Simulation summary

| Crystal | Case | Theory | Remark | Quadrupole coupling C_Q of ¹⁷O [MHz] |
|---|---|---|---|---|
| a-InGaZnO4 (cooling rate 270 K/ps) | O atom (bonded to 1 In, 1 Ga and 2 Zn; 3.10 Å from the defect) at an O vacancy holding two H (charge 0; as two H on metals; the missing O was bonded to 1 In, 1 Ga and 2 Zn; nearest metals Ga at 1.9 Å, Zn at 2.1 Å, Zn at 3.1 Å, In at 3.3 Å and In at 3.4 Å) | LAK on r²SCAN geometries | such values missed their lab check; a learned potential made the glass; includes a lasting rearrangement of the glass | 2.31 |